With DFT (PBEsol), we obtain for MnAg2AuS4 in I-42m (ε_biax = +0.5% in the (001) plane) (remark: without LO-TO splitting) a top zone-centre optical mode of 400 cm-1.
With HISS, we obtain for AgMg2InO4 in I-42m an average volume per atom of 13.7 Å³ per atom.
With WC, we obtain for cubic RbMgCl3 (+1% equibiaxial strain in (110), other strain components zero) a strain energy per atom of 1.278 meV atom⁻¹ and a mean in-plane stress σ∥ (positive = tensile) of 0.782 GPa.
Calculations on HfRhSi2 in Pmn21 with HSE12s yield a density of states within about 0.2 eV of the Fermi energy of 0.298 states/eV per atom.